ZrPt2Se6 in C2/m; rev-vdW-DF2 (remark: doubtful: the gap is so narrow that the bands may be inverted); directional harmonic mean hole mass ⟨1/mh*⟩⁻¹ 0.514 mₑ
IrNi2Si6 in I4/mmm; MS2; electronic DOS in a window of about ±0.2 eV centered on the Fermi energy 0.161 states/eV per atom
CaCoPt2Ga4 in R-3m; PBEsol; enthalpy of formation -0.57 eV per atom
Ta2W5 in R-3m; r2SCAN; stiffness matrix element C33 417.3 GPa; stiffness matrix element C44 137.2 GPa; νH 0.309; longitudinal sound speed in the polycrystalline material 4.942 km/s; aggregate shear-wave velocity VS 2.600 km/s; ΘD (elastic) 340.7 K
TlMnOSe in P4/nmm; PBEsol; net magnetic moment μ 0.91 μ_B/atom
Pb2CuInO3S in P4/nmm; r2SCAN; CBM effective mass 0.42 mₑ
NbSnTe4 in C2/m; rev-vdW-DF2; calculated bandgap energy 0.00 eV
monoclinic Pt3Si, -2% equibiaxial strain in (100); TM; electronic DOS in a window of about ±0.2 eV centered on the Fermi energy 0.238 states/eV per atom
TaCoNi2 in P4/mmm; OFR2; enthalpy of formation -0.31 eV per atom
MgIrNiGa in F-43m; r2SCAN; volume 13.4 Å3/atom
MgIn2Te4 in Ama2; r2SCAN; crystal density 5.006 g/cm^3; average nearest-neighbour interatomic distance 2.791 Å; unit-cell parameter a 8.985 Å; unit-cell parameter b 8.961 Å; unit cell dimension c 12.60 Å; average distance from the In site to its 4 nearest neighbors 2.828 Å; vs expt.: MgIn2Te4 (β-Cu2HgI4 type, I-42m): density 5.39 g/cm³
BaHfPb2O6 in P4mm; HSE06; volume 14.8 Å3/atom
Ga2Al3B3P8 in P-6m2; r2SCAN+D3(BJ); electronic DOS in a window of about ±0.4 eV centered on the Fermi energy 0.311 states/eV per atom
Ge2H12B2N2 in P21/c; r2SCAN+rVV10 (remark: doubtful); directional harmonic mean hole mass ⟨1/mh*⟩⁻¹ 2.404 mₑ
Ti3Pt4Bi4 in I-42m; HSE06; volume 22.5 Å3/atom
Sr2Pt3LiSb4 in P-4m2; PET-OMat-S (machine-learned potential) (remark: without LO-TO splitting); highest phonon wavenumber at q = 0 (without LO–TO splitting) 338 cm^-1
MnCoNbSi2 in I-4m2, fixed MnCoZrSi2 cell; LDA; net magnetic moment μ 0.00 μ_B/atom
Co4PtPd2Ni3 in P4mm, pressure: 5 GPa; v2-sregTM; net magnetic moment μ 1.00 μ_B/atom
SrCaAuN in Cmcm; r2SCAN; unit-cell parameter a 3.700 Å; unit-cell parameter b 18.98 Å; unit cell dimension c 4.937 Å; crystal density 6.488 g/cm^3; average nearest-neighbour interatomic distance 2.585 Å
HfZr3Co4Pd4In4 in P-43m, fixed HfZr3Co4Ni4In4 cell; PBEsol; net magnetic moment μ 0.17 μ_B/atom
AsTaO4 in Cmc2_1; r2SCAN+rVV10; calculated bandgap energy 3.21 eV
C4Cl4S3 in P-1, +0.75% equibiaxial strain in (001); HSE06+D3; calculated minimum direct band gap 3.341 eV; energy relative to the unstrained structure 0.013 meV atom⁻¹; half-trace of the in-plane stress tensor (compression negative) 0.104 GPa
MnCoF6 in R-3; vdW-DF2 (remark: not the ground state); compression modulus 36 GPa
SbAs3Se6 in P2_1/m; r2SCAN+D3(BJ); volume 25.5 Å3/atom
MgV2O6 in P-31m; vdW-DF-cx; calculated minimum direct band gap 1.743 eV
beta-HgS, uniaxial strain ∥ [111]: -1.2%; rSCAN; energy relative to the unstrained structure 0.735 meV atom⁻¹; tension-positive uniaxial stress -0.694 GPa
YAl3B2N6 in P3m1, at 10 GPa; SCAN; directional harmonic mean hole mass ⟨1/mh*⟩⁻¹ 0.774 mₑ
NbCo4Al3 in I4/mmm, -1% equibiaxial strain in (001); PBEsol+DMFT; largest paramagnetic-state d-shell local moment at long times 0.335 μ_B; largest instantaneous d-shell magnetic moment 1.700 μ_B; QP mass enhancement 1.644
B20 CrGe in P213, -2% biaxial strain in the (001) plane; MACE-MPA-0 (machine-learned potential); energy relative to the unstrained structure 10.30 meV atom⁻¹; half-trace of the in-plane stress tensor (compression negative) -6.194 GPa
SnMg4O5 in I4/mmm; r2SCAN; enthalpy of formation -2.35 eV per atom
Al7As4Sb3 in R3, uniaxial strain ∥ [0001]: +2.4%; HSE06; average strain perpendicular to the loading direction -0.459 %
BiZnPTe in R-3m, +0.5% equibiaxial strain in (0001); rev-vdW-DF2; volume 26.3 Å3/atom